Computed values

SnIn2Hf (space group I-4m2) by PET-OMat-S (machine-learned potential) => shear modulus (Hill average) 22.76 GPa, Young's modulus (Hill average) 61.88 GPa, elastic constant C11 103.4 GPa, elastic constant C12 63.14 GPa, elastic constant C13 56.27 GPa, elastic constant C33 103.1 GPa
In2TaTi3 (space group P-3m1) by rev-vdW-DF2 (remark: doubtful: it includes the strain energy of another functional's geometry) => energy of formation -0.12 eV per atom
GaInAg2F6 (space group C2/m) by LDA (remark: doubtful: it includes the strain energy of another functional's geometry) => energy of formation -1.91 eV per atom
In2Ga3N3Bi2 (space group R3m) by r2SCAN => energy of formation -0.09 eV per atom
Zn6ScZrY4 (space group C2/m) by PBEsol => volume 20.5 Å³ per atom
BaGe2O3 (space group Imma) by LAK (remark: doubtful: it includes the strain energy of another functional's geometry) => energy of formation -2.01 eV per atom
BiAl2SbO8 (space group Immm) by SOGGA11 (remark: doubtful) => static permittivity 12.6
PbSnMg2S2Se2 (space group Cm), uniaxial [001] strain of +2%, laterally clamped by r2SCAN => energy relative to the unstrained cell 2.117 meV/atom, uniaxial stress, positive in tension 1.442 GPa